Computed values

crystal; space group; system; theory; remark; result; experiment
CdPtPd₂; Cmmm, #65; -; r2SCAN; -; "principal component of the electric field gradient at the platinum site 6.19 ×10²¹ V/m²; Pt quadrupolar asymmetry parameter η_Q 0.45"; -
RhIr; C2/m; 193Ir Mössbauer spectrum; r2SCAN; -; "nuclear quadrupole splitting of Ir 0.30 mm/s; principal component of the electric field gradient at the iridium site 1.85 ×10²¹ V/m²; Ir quadrupolar asymmetry parameter η_Q 0.58"; -
C₁₄H₁₂CdN₈S₂; P1̄, #2; -; r2SCAN+SOC; The holes are so heavy that they may hop rather than move in bands, which the calculation assumes; "intrinsic σ/τ along the most conductive axis at 900 K 2.5e-05 ×10¹⁸ per Ω m s; σ_2/τ (undoped, 900 K) 6e-06 ×10¹⁸ per Ω m s; undoped σ/τ along the least conducting axis at 900 K 8.3e-07 ×10¹⁸ per Ω m s"; -
(O2)RhF5; C2/m; -; r2SCAN+rVV10; -; "Fermi-level DOS projected onto Rh 4d orbitals (per eV per Rh atom) 2.00; Fermi-level DOS projected onto O 2p orbitals (per eV per O atom) 0.99; Fermi-level DOS projected onto F 2p orbitals (per eV per F atom) 0.37"; -
AlPt₂MgSr₂; Ibam, #72; -; r2SCAN; -; bandwidth of hyperbolic dispersion 0.00 eV; -
Fe2PtAu; P4/mmm; -; r2SCAN; -; "magnitude of the Au quadrupole coupling constant 11.3 MHz; max. NQR freq. (Au) 5.63 MHz"; -
Ga₂Mn; P4/mmm, #123; -; r2SCAN+SOC; -; "manganese orbital moment m_orb for S ∥ c 0.010 Bohr magnetons; Mn orbital magnetic moment (spin quantization axis along a) 0.014 Bohr magnetons"; -
YScCoRu; F-43m; -; r2SCAN+SOC; -; "μ_orb of Y (spins ∥ [1 1̄ 1]) -0.002 Bohr magnetons; μ_orb of Y (spins ∥ [110]) -0.003 Bohr magnetons"; -
BiRa₂F₈; Imm2, #44; -; HSE06; -; "size of the largest magnetic moment inside any bismuth atomic sphere 0.14 Bohr magnetons; size of the largest magnetic moment inside any fluorine atomic sphere 0.13 Bohr magnetons"; -
chalcopyrite CuInS2; I-42d; on the r2SCAN structure; G0W0@r2SCAN, plus r2SCAN's shift by spin-orbit coupling; -; calculated lowest direct bandgap 0.97 eV; band gap = 1.5 eV (tetragonal, direct)
Mn2IrTe6; P-31m; -; r2SCAN+SOC; -; "manganese orbital moment m_orb for S ∥ c 0.053 Bohr magnetons; iridium orbital moment m_orb for S ∥ c 0.003 Bohr magnetons; tellurium orbital moment m_orb for S ∥ c 0.032 Bohr magnetons; μ_orb of Te (spins ∥ [1 1̄ 0]) 0.030 Bohr magnetons"; -
Cu₆Ca₅O₁₂; P2/c, #13; -; HSE06; -; "size of the largest magnetic moment inside any copper atomic sphere 0.72 Bohr magnetons; size of the largest magnetic moment inside any oxygen atomic sphere 0.14 Bohr magnetons"; -
Ca₃Ge₂P₄; P2₁/c, #14; -; HSE06+SOC; -; "intrinsic σ/τ along the most conductive axis at 600 K 1.3e-05 ×10¹⁸ per Ω m s; σ_2/τ (undoped, 600 K) 8.7e-06 ×10¹⁸ per Ω m s; undoped σ/τ along the least conducting axis at 600 K 7.4e-06 ×10¹⁸ per Ω m s"; -
CaYB; Cmcm; -; r2SCAN; -; "average atomic basin volume of calcium from Bader analysis 25.4 Å^3; average atomic basin volume of yttrium from Bader analysis 33.3 Å^3; average atomic basin volume of boron from Bader analysis 16.6 Å^3"; -
K₂Rb₂OI₂; I4/mmm, #139; I_O center, in the growth that favours it most; r2SCAN+rVV10 with HSE06 band edges; further charges may be stable; formation energy for E_F in the middle of the band gap 1.27 eV; -
In₃PtSr₃; C2/m, #12; -; r2SCAN; -; "principal component of the electric field gradient at the platinum site -15.9 ×10²¹ V/m²; Pt quadrupolar asymmetry parameter η_Q 0.11"; -
AlPt₆Ba₂Si; R3̄m, #166; -; r2SCAN; -; "principal component of the electric field gradient at the platinum site 26.3 ×10²¹ V/m²; Pt quadrupolar asymmetry parameter η_Q 0.98"; -
CoNiP₄O₁₂; C2/c, #15; at 300 K; r2SCAN+U; -; 100 × κ_C/(κ_P + κ_C) 21; -
BiCu2O3; P21/c; -; HSE06; -; "size of the largest magnetic moment inside any copper atomic sphere 0.71 Bohr magnetons; size of the largest magnetic moment inside any oxygen atomic sphere 0.13 Bohr magnetons"; -
Hg₂RbFr₂F₇; I4/mmm, #139; -; r2SCAN; -; "principal component of the electric field gradient at the mercury site -7.19 ×10²¹ V/m²; Hg quadrupolar asymmetry parameter η_Q 0.00; magnitude of the Hg quadrupole coupling constant 67.2 MHz; max. NQR freq. (Hg) 33.6 MHz"; -
NbTiCAs; P6̄m2, #187; -; r2SCAN; -; energy above hull (E_hull) 3 meV/atom; -
CuBaP; P6₃/mmc, #194; -; r2SCAN+SOC; The undoped crystal's own electrons and holes change the coefficient by 10 μV/K or more up to 10²⁰ per cm³ at 300 K, up to 10²¹ at 600 K and up to 10²¹ at 900 K, and the second set's often at heavier doping and lower temperature too. Those values, of which some even have their sign reversed, hang on the overlap, and on giving electrons and holes the same relaxation time. r2SCAN can close a real gap. HSE06 gives these bands no gap; Seebeck coefficient at zero doping and T = 900 K 2 uV/K; -
IrNi₄Mn; Cmmm, #65; -; r2SCAN+SOC; -; "manganese orbital moment m_orb for S ∥ c 0.045 Bohr magnetons; iridium orbital moment m_orb for S ∥ c -0.012 Bohr magnetons"; -
PuGa; Immm; -; r2SCAN; -; bandwidth of hyperbolic dispersion 0.00 eV; -
Pt2AuZn4; Cmmm; 197Au Mössbauer spectrum; r2SCAN; -; "nuclear quadrupole splitting of Au 3.25 mm/s; principal component of the electric field gradient at the gold site 30.6 ×10²¹ V/m²; Au quadrupolar asymmetry parameter η_Q 0.09"; -
RbKAu4As2; I-4; 197Au Mössbauer spectrum; r2SCAN+rVV10; -; "nuclear quadrupole splitting of Au -4.81 mm/s; principal component of the electric field gradient at the gold site -41.1 ×10²¹ V/m²; Au quadrupolar asymmetry parameter η_Q 0.81"; -
ordered Ge₀.₂₅Si₀.₇₅; P4̄m2, #115; -; r2SCAN; -; "ordinary refractive index 3.516; index of refraction for c-polarized light 3.516"; -
Ga₃IrCa₂; R3̄m, #166; -; r2SCAN; -; "magnitude of the Ir quadrupole coupling constant 61.9 MHz; max. NQR freq. (Ir) 31.0 MHz"; -
MgSiAs₂(001) (I4̄2d) grown on AlInAs₂(001) (P4̄m2) [zincblende (100)], coincidence cell 2; -; -; r2SCAN+rVV10; -; dipole at the interface -0.28 eV; -
FePS; P2₁/c, #14; -; HSE06+SOC; -; "Seebeck coefficient at zero doping and T = 600 K 530 uV/K; Seebeck coefficient at zero doping and T = 900 K 285 uV/K"; -
SrTaF7; P21/m; W on Ta's site; r2SCAN with HSE06 band edges; Its formation energy is below zero at every Fermi level, so either the crystal takes up this defect in bulk, or a competing phase that would limit it isn't listed; "ZPL for capture of a valence-band hole (initial charge state 0) 4.86 eV; d_FC (hole capture, initial charge state 0) 1.36 eV; mean phonon energy ħω for hole capture at q = 0 67 meV; lower bound on the Huang–Rhys factor S for hole capture in charge state 0 20.3; classical NMP hole-capture barrier (initial charge state 0) 2.26 eV; PL peak position for radiative hole capture by the 0 charge state 3.50 eV"; -
ordered ZnSe₀.₈S₀.₂; P3m1, #156; -; r2SCAN+SOC; -; σ_c/τ (undoped, 900 K) 3.7e-05 ×10¹⁸ per Ω m s; -